Q: What does DFT (PBEsol) give for SrPt4In (F-43m)?
A: The density of states within about 0.2 eV of the Fermi level is 0.342 states/eV per atom, the shear modulus (Hill average) is 56.29 GPa, the Young's modulus (Hill average) is 150.8 GPa, the elastic constant C11 is 216.0 GPa, the elastic constant C12 is 126.2 GPa and the elastic constant C44 is 65.46 GPa.

Task: estimate the r²SCAN+rVV10 result for CrPdNi$_{4}$ (F$\bar{4}$3m) (on the lattice of WPdNi4).
Answer: density of states within about 0.2 eV of the Fermi level 1.718 states/eV per atom, spin polarisation near the Fermi level 1.21 % and largest spin moment on one atom 3.382 μB

Q: What does MVS give for ScNi$_{5}$ (F$\bar{4}$3m) (+1.6% biaxial strain in the (111) plane, other dimensions held)?
A: The density of states within about 0.2 eV of the Fermi level is 1.411 states/eV per atom.

Task: estimate the r²SCAN+rVV10 result for BaFe$_{2}$PAs (I4mm) (-1.5% uniaxial strain along [100]).
Answer: density of states within about 0.2 eV of the Fermi level 0.559 states/eV per atom, energy relative to the unstrained cell 1.954 meV/atom and uniaxial stress, positive in tension -2.225 GPa

Task: estimate the hybrid DFT (HSE06) result for PtAlF$_{6}$ (C2/m).
Answer: density of states within about 0.2 eV of the Fermi level 0.650 states/eV per atom

Task: estimate the rMS-RPBEl result for NiAgIn$_{4}$ (P4/mmm).
Answer: density of states within about 0.2 eV of the Fermi level 0.363 states/eV per atom

Q: What does DFT (PBEsol) give for HfZrTi$_{2}$As$_{2}$ (I4mm)?
A: The density of states within about 0.2 eV of the Fermi level is 0.502 states/eV per atom, the shear modulus (Hill average) is 78.16 GPa, the Young's modulus (Hill average) is 200.1 GPa, the elastic constant C11 is 220.1 GPa, the elastic constant C12 is 133.5 GPa and the elastic constant C13 is 93.66 GPa.

Q: What does MS0 give for La$_{4}$ZnIn (P4/mmm)?
A: The density of states within about 0.2 eV of the Fermi level is 1.281 states/eV per atom.

Task: estimate the LDA (VWN) result for AgIn (Pmma).
Answer: density of states within about 0.2 eV of the Fermi level 0.284 states/eV per atom and mean Fermi velocity 9.034 10⁵ m/s

Task: estimate the hybrid DFT (HSE06) result for Ga$_{2}$SbS$_{4}$ (I4/m) (+0.8% biaxial strain in the (001) plane) (remark: doubtful: a missing or small moment may come from starting with too little spin, or none).
Answer: density of states within about 0.2 eV of the Fermi level 0.676 states/eV per atom

Q: What does SCAN give for Sc$_{2}$GeS (R$\bar{3}$m)?
A: The density of states within about 0.2 eV of the Fermi level is 0.260 states/eV per atom and the mean Fermi velocity is 4.931 10⁵ m/s.

Task: estimate the OFR2 result for HfIr$_{7}$ (Fm$\bar{3}$m).
Answer: density of states within about 0.2 eV of the Fermi level 0.730 states/eV per atom